Simulation summary

amorphous InGaZnO4 of low density (5.53 g/cm³), In atom (neighbours O at 2.07, 2.10, 2.15, 2.16, 2.23 and 2.53 Å; nearest metal Ga at 2.96 Å; 4.64 Å from the defect) at an O vacancy (charge +1; the missing O was bonded to 2 In and 1 Ga; nearest metals In at 1.9 Å, In at 2.2 Å, Ga at 2.9 Å, Ga at 3.2 Å and Zn at 3.2 Å) by HSE06 on r2SCAN geometries (remark: not checked against measurements; a learned potential made the glass; this method's Ga and In couplings were 30 to 70% too small in two measured radicals; the isotropic part lacks core polarization; this form is never the stable one in HSE06) → A<sub>iso</sub>(¹¹⁵In) 66.5 MHz, ¹¹⁵In hyperfine interaction along the principal axis of weakest coupling 63.9 MHz, ¹¹⁵In hyperfine coupling tensor principal component (intermediate in magnitude) 64.4 MHz, principal value of A(¹¹⁵In) with the largest magnitude 71.3 MHz